barium lanthanum manganese oxide BaLa2Mn3O9 in P-3c1, no. 165 by r²SCAN+U => product of resistivity and electron mean free path along the least favourable axis 76.1 ×10⁻¹⁶ Ω m², current spin polarisation P 100 %
Cu3SiSeS3 in Cm, no. 8 by r2SCAN meta-GGA => product of resistivity and electron mean free path along the least favourable axis 24.4 ×10⁻¹⁶ Ω m²
intermetallic BaPt2Al in R-3m, no. 166 by r2SCAN meta-GGA => product of resistivity and electron mean free path along the least favourable axis 32.1 ×10⁻¹⁶ Ω m²
intermetallic MgCu2Zn10 in Fmmm, no. 69 by r2SCAN meta-GGA => product of resistivity and electron mean free path along the least favourable axis 13.7 ×10⁻¹⁶ Ω m²
barium indium silicide Ba3In2Si2 in Immm, no. 71 by r2SCAN meta-GGA => product of resistivity and electron mean free path along the least favourable axis 395 ×10⁻¹⁶ Ω m²
intermetallic Rh4PdZn5 in P4/mmm, no. 123 by r2SCAN meta-GGA => product of resistivity and electron mean free path along the least favourable axis 15.5 ×10⁻¹⁶ Ω m²
intermetallic LaNiIn in Pnma, no. 62 by r2SCAN meta-GGA => product of resistivity and electron mean free path along the least favourable axis 47.0 ×10⁻¹⁶ Ω m²
La3Pd7Si4 in C2/m by r2SCAN meta-GGA => product of resistivity and electron mean free path along the least favourable axis 38.9 ×10⁻¹⁶ Ω m²
Hf3NbC2As2 in P3m1, no. 156 by r2SCAN meta-GGA => product of resistivity and electron mean free path along the least favourable axis 26.2 ×10⁻¹⁶ Ω m²
titanium nickel germanide Ti4NiGe3 in I4/mcm, no. 140 by r2SCAN meta-GGA => product of resistivity and electron mean free path along the least favourable axis 24.9 ×10⁻¹⁶ Ω m², current spin polarisation P 5 %
U5Re3C8 in P4/mbm by r2SCAN meta-GGA => product of resistivity and electron mean free path along the least favourable axis 37.6 ×10⁻¹⁶ Ω m², current spin polarisation P 23 %
intermetallic TiRhIr4 in Cmmm, no. 65 by r2SCAN meta-GGA => product of resistivity and electron mean free path along the least favourable axis 12.3 ×10⁻¹⁶ Ω m²